Simulation summary

Formula; Space group; Functional; Remark; Mixing energy relative to Ca₃WO₆ and Mg₃WO₆ in the P21/c structure [meV/atom]
Ca₂MgWO₆; P2₁/c; MACE-MPA-0 (machine-learned potential); -; -48.82
CaMg₅W₂O₁₂; P-1; SCAN; doubtful: it includes the strain energy of another functional's geometry; 39.20